Computed values

a free-standing (101) film of 6 cation layers cut from tetragonal (P42/nmc) HfO2, indexed on a 3.6 × 3.6 × 5.2 Å cell, bare, doped with 2 In for Hf and 1 O vacancy per 45 Å² cell, dopants in the middle layers | r²SCAN+rVV10 (remark: not checked against measurements; the doped film is only metastable) | solution energy (taking up bixbyite In2O3 and giving off monoclinic HfO2) 0.953 eV per In | doping-induced change in vacuum-level offset (absolute value) 0.67 eV